Simulation summary

Q: What does GGA-PBEsol give for tetragonal P42/nmc Hf0.5Zr0.5O2 with La substituting 6.25% of the cation sites and charge-compensating vacancies on 1.56% of the O sites (epitaxially strained to the (111) plane of the polar phase at 0% biaxial strain, in its own lowest-energy orientation, single Hf15Zr15La2O63 SQS) (remark: not checked against measurements; the tetragonal cell is distorted, and is tetragonal only on average)?
A: The minimum pseudocubic lattice parameter is 5.101 Å, the length of the middle pseudocubic axis is 5.111 Å and the longest edge of the pseudocubic cell is 5.208 Å.

Q: What does r²SCAN give for antipolar orthorhombic (Pbca) ZrO2 with Ba on 3.12% of the cation sites and compensating vacancies on 1.56% of the O sites (clamped to the polar phase's (111) plane at -1% biaxial strain, in its own lowest orientation, one quasi-random Zr31BaO63 cell) (remark: not checked against measurements)?
A: The minimum pseudocubic lattice parameter is 5.042 Å, the length of the middle pseudocubic axis is 5.117 Å and the longest edge of the pseudocubic cell is 5.277 Å.

Task: estimate the GGA-PBEsol result for tetragonal (P42/nmc) HfO2 with Ti on 6.25% of the cation sites (stress-free, one quasi-random Hf30Ti2O64 cell) (remark: not checked against measurements).
Answer: minimum pseudocubic lattice parameter 5.045 Å, length of the middle pseudocubic axis 5.045 Å and longest edge of the pseudocubic cell 5.178 Å

Q: What does r²SCAN give for ZrO2 in the monoclinic P21/c phase with cation-site fractions of 6.25% Gd and 3.12% Ti and a compensating O-site vacancy fraction of 1.56% (zero stress, one Zr29Gd2TiO63 special quasirandom structure (SQS)) (remark: not checked against measurements)?
A: The minimum pseudocubic lattice parameter is 5.183 Å, the length of the middle pseudocubic axis is 5.234 Å and the longest edge of the pseudocubic cell is 5.337 Å.

Q: What does r²SCAN give for the polar o-phase of HfO2 (Pca2₁) (epitaxially strained to the (011) plane of the polar phase at -3% biaxial strain, in its own lowest-energy orientation) (remark: not checked against measurements)?
A: The minimum pseudocubic lattice parameter is 5.040 Å, the length of the middle pseudocubic axis is 5.046 Å and the longest edge of the pseudocubic cell is 5.089 Å.

Task: estimate the LDA result for monoclinic Hf0.5Zr0.5O2 (P21/c) alloyed with Ti at 6.25% of the metal sites (epitaxially strained to the (111) plane of the polar phase at -2% biaxial strain, in its own lowest-energy orientation, single Hf15Zr15Ti2O64 SQS) (remark: not checked against measurements; the monoclinic phase is strongly distorted).
Answer: minimum pseudocubic lattice parameter 4.982 Å, length of the middle pseudocubic axis 5.094 Å and longest edge of the pseudocubic cell 5.285 Å

Task: estimate the r²SCAN result for HfO2:Sr (Pca2₁, 3.12% cation-site substitution, 1.56% of O sites vacant for charge balance) (epitaxially strained to the (001) plane of the polar phase at 0% biaxial strain, in its own lowest-energy orientation, single Hf31SrO63 SQS) (remark: not checked against measurements).
Answer: minimum pseudocubic lattice parameter 5.035 Å, length of the middle pseudocubic axis 5.083 Å and longest edge of the pseudocubic cell 5.259 Å

Task: estimate the LDA result for tetragonal P42/nmc ZrO2 with Ca substituting 3.12% of the cation sites and charge-compensating vacancies on 1.56% of the O sites (epitaxially strained to the (111) plane of the polar phase at +1% biaxial strain, in its own lowest-energy orientation, single Zr31CaO63 SQS) (remark: not checked against measurements).
Answer: minimum pseudocubic lattice parameter 5.062 Å, length of the middle pseudocubic axis 5.063 Å and longest edge of the pseudocubic cell 5.142 Å